{"formula": "P2ScTa", "sg": "P-6m2, hexagonal", "case": "P-6m2 chemical order, 5% hetero-pairs", "xc": "PET-MAD-S 1.6 (machine-learned potential)", "Hill shear modulus [GPa]": 79.33, "Hill-averaged Young's modulus [GPa]": 197.7, "elastic stiffness c11 [GPa]": 209.7, "elastic stiffness c12 [GPa]": 81.41, "elastic stiffness c13 [GPa]": 89.35, "elastic stiffness c33 [GPa]": 232.2}
{"formula": "AsBiCa4", "sg": "I4mm, tetragonal", "xc": "PBE+D3", "Hill shear modulus [GPa]": 27.59, "Hill-averaged Young's modulus [GPa]": 65.64, "elastic stiffness c11 [GPa]": 65.07, "elastic stiffness c12 [GPa]": 16.53, "elastic stiffness c13 [GPa]": 15.62, "elastic stiffness c33 [GPa]": 95.52}